DFT results

PBEsol run on Hg2SSe (P3m1), +2.4% biaxial strain in the (0001) plane finished: cell volume per atom = 28.0 Å³/atom